DFT results

With vdW-DF-C09, we obtain for CoCu4NiAl6 (P2/m) (remark: doubtful: it includes the strain energy of another functional's geometry) an alloy formation enthalpy from the P2/m parent compounds Co₅NiAl₆ and Cu₅NiAl₆ of -26.55 meV/atom.